formula; functional; remark; static dielectric constant ε0
a-Si0.93Mg0.07O0.867N0.709; r2SCAN meta-GGA; a learned potential made the glass; 7.16